Simulation summary

LDA gives a parallel bilayer of GaSe-type AlTe in AbbA BccB stacking (site order: bottom to top, uppercase = anion) (remark: not checked against measurements) a valence band maximum with respect to the top-surface vacuum level of -5.175 eV and an energy of the conduction band bottom with the top-side vacuum level set to zero of -3.916 eV.